Computed values

InAlCdO4 (R3m); r2SCAN+D3(BJ)-ATM; average electron effective mass: 0.27 m_e
yttrium gallium indium nitride YGa2InN4 (I-4m2); PBEsol (remark: doubtful: the gap is so narrow that the bands may be inverted); average electron effective mass: 0.06 m_e
yttrium scandium gallium oxide YScGa2O6 (P-3m1); PBEsol; average electron effective mass: 0.36 m_e
Na2La2Si3O10 (I4/mmm); r2SCAN; average electron effective mass: 1.24 m_e
ZrSiC2 (P3m1); r2SCAN (remark: doubtful); average electron effective mass: 0.56 m_e
MgZnSi2As4 (I-4), -3.6% uniaxial strain along [110]; PBEsol (remark: doubtful); average electron effective mass: 0.18 m_e
Al4Sb3P (P-43m); PBE+D3; average electron effective mass: 0.21 m_e
indium gallium aluminum nitride In2GaAlN4 (Cm); r2SCAN+D3(BJ); average electron effective mass: 0.14 m_e
PbB2SiO6 (R-3); PBE; average electron effective mass: 1.40 m_e
strontium calcium hafnium oxide SrCaHf2O6 (P4/mmm); LDA+U; average electron effective mass: 0.47 m_e
AgTaO3 (Pm-3m); LDA; average electron effective mass: 0.32 m_e
sodalite-type Ca4Al6O13, -3% biaxial strain in the (001) plane; PBE; average electron effective mass: 0.47 m_e
TaSbO5 (I4mm); AM05; average electron effective mass: 0.91 m_e
titanium tin sulfide TiSnS4 (P-3m1); optB86b-vdW; average electron effective mass: 0.69 m_e
GaSc2In2N5 (R3m); PBE; average electron effective mass: 0.19 m_e
strontium zirconium lead oxide Sr2ZrPbO6 (C2/m); r2SCAN+rVV10; average electron effective mass: 0.38 m_e
vacancy-ordered double perovskite Cs2SnCl6; PBE; average electron effective mass: 0.65 m_e
indium gallium aluminum oxide In2GaAlO6 (R3); PBE+D3; average electron effective mass: 0.21 m_e
HfGeSi2O8 (P3m1), at 4.5 GPa; r2SCAN; average electron effective mass: 0.62 m_e
yttrium indium nitride YInN2 (P3m1); PBEsol (remark: doubtful); average electron effective mass: 0.18 m_e
ZnSiO3 (C2/m), +1% uniaxial strain along [010]; LDA; average electron effective mass: 0.34 m_e
SiGe3C4 (P-43m); AM05; average electron effective mass: 0.38 m_e
barium strontium zirconium oxide BaSrZr2O6 (Pmm2); vdW-DF-cx (remark: doubtful); average electron effective mass: 0.48 m_e
rhombohedral BaTiO3 (R3m), +1.5% uniaxial strain along [0001]; PW91; average electron effective mass: 1.10 m_e; vs observed: unstrained BaTiO3 (P4mm): electron mass 6.5 m_e
Ga4Al2P3Sb3 (P-4m2), +1.2% uniaxial strain along [110]; PW91 (remark: doubtful: the gap is so narrow that the bands may be inverted); average electron effective mass: 0.05 m_e
In3AlO6 (R3), -1.6% biaxial strain in the (0001) plane; PBE; average electron effective mass: 0.20 m_e
Cu3TeS3Cl (R3m), +2% biaxial strain in the (0001) plane; WC; average electron effective mass: 0.33 m_e
strontium titanium oxide SrTiO3 (P6_3/mmc), +3.6% biaxial strain in the (0001) plane; PBE; average electron effective mass: 0.63 m_e; vs observed: SrTiO3 (phase not stated): electron mass 5 m_e (1.4e+20 carriers per cm³, 0.3 to 4 K, density-of-states, all ellipsoids, n-type, electronic heat capacity)
aluminum lead tantalum oxide AlPb2TaO6 (Pmm2), on the lattice of ScPb2TaO6; PBE; average electron effective mass: 0.39 m_e
magnesium zinc oxide MgZn2O3 (P3m1), +0.75% biaxial strain in the (10-10) plane; LDA; average electron effective mass: 0.23 m_e
gallium indium nitride Ga5InN6 (R3); r2SCAN; average electron effective mass: 0.16 m_e
15R-ZnS (R3m), +2.25% shear strain between [11-20] and [1-100]; PBEsol; average electron effective mass: 0.17 m_e; vs observed: unstrained ZnS (hexagonal (C6v)): electron mass 0.28 m_e (single crystal)